Computed values

r2SCAN+rVV10 gives a freestanding (111)-oriented HfO₂ thin film 5 cation layers thick, cut from the ferroelectric orthorhombic Pca2_1 phase (1×2 slab, polar c axis, OH⁻ and H⁺ adsorbed on the positive and negative faces respectively, 1 of each per 90 Å² cell) (remark: the same calculation in HSE06 missed its lab check; sensitive to the arrangement of H; the k-mesh can miss a band edge) an ionisation energy from the bulk band edge (polarisation's positive face) of 6.62 eV and a bulk-referenced ionization potential of the negatively polarized surface of 7.53 eV. one-shot HSE06 on r2SCAN+rVV10 orbitals and geometries gives I41/amd TiO₂ (anatase) as a freestanding (101) slab 6 cation layers thick (surface cell: 2 × 1, adsorbates: none) (remark: this method missed its lab check; the k-mesh can miss a band edge) an IP (bulk VBM, average of both sides) of 8.45 eV. HSE06 on r2SCAN+rVV10 geometries predicts that a freestanding (111)-oriented ZrO₂ thin film 3 cation layers thick, cut from the ferroelectric orthorhombic Pca2_1 phase (uncapped clean surfaces, c-axis polar) (remark: not checked against measurements; the k-mesh can miss a band edge) has an ionization potential of the positively poled surface of 7.03 eV, an ionisation potential at the negatively polarised face of 7.88 eV, an electron affinity (EA) on the face with positive polarisation charge of 2.29 eV, an electron affinity of the negative polar surface of 3.13 eV and a calculated band gap (counting any surface states) of 4.75 eV. r2SCAN+rVV10 predicts that a freestanding (111)-oriented monoclinic Hf₀.₅Zr₀.₅O₂ (P21/c) thin film with a thickness of 5 cation layers (interleaved Hf and Zr planes, both faces modified with 2 NH-for-O replacement(s) each per 49 Å² cell) (remark: not checked against measurements; sensitive to the arrangement of H; the k-mesh can miss a band edge) has a mean ionization potential (IP) of the top and bottom surfaces of 6.07 eV, a χ (mean of both faces) of 1.93 eV and a calculated band gap (counting any surface states) of 4.15 eV.